Computed values

Compound, Space group, System, Theory, Remark, Result
SnGe, P-6m2, -2% uniaxial deformation along [0001], DFT-HSE06, -, computed energy band gap 0.00 eV
HgZn₂SeTe₂, Imm2, +0.5% uniaxial deformation along [010], DFT-HSE06, without LO-TO splitting, highest optical phonon frequency at Γ 194 cm^-1